[PET-MAD-S 1.6 (machine-learned potential)] TaV2Si6 (C222), -1.5% biaxial strain in the (001) plane: volume = 12.7 Å³ per atom
[HISS] RuInF6 (R-3m) (remark: not the ground state): computed band gap = 2.28 eV